Within DFT (LDA), Pt6Pd2Cu in P-6m2 is found to have an energy of formation of 0.01 eV/atom.
NiAl2 in Immm was studied in vdW-DF-cx (remark: doubtful: it includes the strain energy of another functional's geometry), where its energy of formation equals -0.38 eV/atom.
Pb2CdSnTe4 in P4/mmm was studied in DFT-PBEsol, where its calculated band gap equals 0.00 eV.
Within DFT (r2SCAN), the BaIrP(001) surface in Cmce (3.8 Å film) is found to have an electron affinity of 3.76 eV.
BaAl2Po4 in I422 was studied in DFT (r2SCAN), where its elastic constant C33 equals 53.79 GPa, its elastic constant C44 equals 16.70 GPa, its Poisson's ratio (Hill average) equals 0.252, its longitudinal speed of sound in a polycrystal equals 2.536 km/s, its transverse speed of sound in a polycrystal equals 1.460 km/s and its elastic Debye temperature equals 142.8 K.
Within OFR2, CaFeNiAs2 in I-4m2 (remark: not the ground state; doubtful: it includes the strain energy of another functional's geometry) is found to have an energy of formation of -0.61 eV/atom.
Within HISS, the Nb2VAu(110) surface in P4/mmm (6.8 Å film) is found to have a work function of 4.35 eV.
LaAuAs in P63/mmc was studied in DFT-PBEsol, where its energy of formation equals -0.99 eV/atom.
Mn substituting for Co in ZrCo4Pd in F-43m (1 in 16) was studied in r2SCAN+rVV10, where its density of states within about 0.4 eV of the Fermi level equals 0.869 states/eV per atom, its spin polarisation near the Fermi level equals -59.68 %, its net spin moment of the cell equals 26.45 μB and its largest spin moment on one atom equals 3.306 μB.
Fe3Co2PtNi6 in P3m1 was studied in EAM (force field), where its bulk modulus equals 163 GPa.
The (100) surface of Sr3SeTe2 in Immm (9.1 Å film) was studied in HSEsol, where its ionization energy equals 4.77 eV.
Within sX-LDA, the Cd2HgSSe2(010) surface in Cmc21 (3.7 Å film) is found to have an electron affinity of 4.11 eV.